First-principles data

We ran DD-PBE0 on HSE06 geometries on Tc_{Ti} in rutile titanium dioxide (No. 136) (charge +1, spin 1, about C2 symmetry, nucleus: Ti with 6 O at 1.91 to 2.07 Å, 3.63 Å from the atom with the most spin, mean of 2 alike) (remark: hardly checked against measurements for such a metal) and found that its isotropic ⁴⁷Ti hyperfine coupling a is -1.79 MHz and its axial ⁴⁷Ti hyperfine coupling b (A∥ = a + 2b) is -0.30 MHz.
When the Ti_{Al}-Hf_{Al} associate in wurtzite aluminum nitride (charge 0, spin 1, about C1 symmetry, nucleus: Ti with 4 N at 1.99 to 2.11 Å, part of the defect and with the most spin) is calculated with hybrid DFT (HSE06) (remark: transition-metal guests' couplings missed their lab check; much of the isotropic part may be the PAW potential's error; the orbital term is left out, and may be large), the isotropic ⁴⁷Ti hyperfine coupling a is 13.7 MHz.